Simulation summary

PBE gives HfO9Pb3Ti2 [Cmmm] (remark: doubtful) an average electron effective mass of 0.79 m_e. r²SCAN+rVV10 predicts that GeS4Sb2 [R-3m] (+1% biaxial strain in the (0001) plane) has an average volume per atom of 22.9 Å³ per atom. LDA gives a free-standing 2D crystal of AsFPt (remark: without LO-TO splitting) a highest-frequency Γ mode without LO–TO splitting of 349 1/cm. rVV10 predicts that hexagonal GeSb4Te7 [P-3m1] has a ΔEf of -0.12 eV/atom. Experiment gives it a formation enthalpy of -135.32 kJ/mol (layered tetradymite-like, 298 K, silver-saturated, extrapolated from 455-505 K, EMF of galvanic cells). MACE-MPA-0 (machine-learned potential) predicts that HfRu2IrO8 [Pmmm] has an incompressibility of 220 GPa. HSE06@PBE predicts that SZn [P3m1] has a theoretical lowest direct band-gap energy E_dir of 3.178 eV. In experiments on SZn (β, zincblende, F-43m), the band gap is 3.84 eV. PBEsol predicts that CNa2Ni2S [P4mm] (+2% biaxial strain in the (001) plane, other dimensions held) has a DOS within ~0.2 eV of EF of 0.440 states/eV per atom, a strain energy per atom of 5.113 meV atom⁻¹ and a ⟨σ∥⟩ (tension positive) of 2.434 GPa. vdW-DF-cx gives Ga2AlPAs2 [Cm] an average volume per atom of 22.6 Å³ per atom. HSE06@PBE gives BNaSe2 [Amm2] a theoretical electronic band gap of 0.99 eV. PBE predicts that GaSb [P63mc] (on the lattice of InSb) (remark: doubtful) has an elastic modulus C44 of 17.77 GPa, a Voigt-Reuss-Hill Poisson ratio ν_VRH of 0.031, a polycrystalline P-wave velocity of 3.051 km s⁻¹, a transverse elastic wave velocity in the polycrystal of 2.123 km s⁻¹ and a θD from the mean sound velocity of 207.0 K. Measurements on unstrained GaSb (F-43m) find a longitudinal speed of sound of 4.26 km/s (298 K) and a transverse speed of sound of 2.52 km/s. Measurements on unstrained GaSb (cubic, F-43m) find a Debye temperature of 269 K (300 K). Measurements on unstrained GaSb (zincblende, F-43m) find a Poisson's ratio of 0.31. AM05 gives Ta [Fm-3m] a DOS within ~0.2 eV of EF of 1.232 states/eV per atom and an average Fermi velocity of 5.566 10⁵ m/s. PBE gives ZrRu2 [P63/mmc] a DOS within ~0.4 eV of EF of 1.031 states/eV per atom. r²SCAN predicts that KNaO [F-43m] (at 5 GPa) has a theoretical lowest direct band-gap energy E_dir of 3.052 eV. MACE-MPA-0 (machine-learned potential) gives AlLa2Se6Ti [P4/mmm] a ΔEf of -1.24 eV/atom. WC predicts that AuScSi [P-6m2] (-1.5% biaxial strain in the (0001) plane) (remark: doubtful: the average over energy may be far from the value at the Fermi level itself, and can even change the other way) has a DOS within ~0.2 eV of EF of 0.350 states/eV per atom. PBEsol predicts that SiGe3O8 [C2] (+2% uniaxial strain along [010]) has an average volume per atom of 14.9 Å³ per atom. rSCAN gives ordered W0.5Mo0.5SeTe [P-6m2] (+0.75% biaxial strain in the (0001) plane) (remark: doubtful: the gap is so narrow that the bands may be inverted) an average electron effective mass of 0.64 m_e. PET-MAD-S 1.6 (machine-learned potential) gives Ga5InN6 [Cm] a ΔEf of -0.55 eV/atom. PBE gives CuInTe2 [I-42d] (+2.25% biaxial strain in the (110) plane, other dimensions held) a ⟨dNN⟩ of 2.707 angstrom, a minimum first-shell coordination distance d_min of Te of 2.645 angstrom and a distance from Te to its farthest first-shell neighbor of 2.909 angstrom. r²SCAN gives a sheet of TiSe2 a DOS within ~0.2 eV of EF of 0.262 states/eV per atom. PET-OMat-S (machine-learned potential) gives LiNbF3 [P63/mmc] an elastic modulus C44 of 8.15 GPa. PBEsol gives Cu3Ni3Sn2 [P-6m2] (+3% shear strain between [11-20] and [1-100]) a DOS within ~0.2 eV of EF of 0.518 states/eV per atom, a strain energy per atom of 1.724 meV atom⁻¹ and a shear stress τ of 1.435 GPa. MACE-MPA-0+D3(BJ) (machine-learned potential) predicts that Hf2S5SeZr [P3m1] (+1.5% biaxial strain in the (0001) plane, other dimensions held) has a strain energy per atom of 5.206 meV atom⁻¹ and a ⟨σ∥⟩ (tension positive) of 2.402 GPa. r²SCAN predicts that NbO5Ta [P2/m] (-1.2% biaxial strain in the (001) plane) has a strain energy per atom of 1.377 meV atom⁻¹ and a ⟨σ∥⟩ (tension positive) of -0.802 GPa.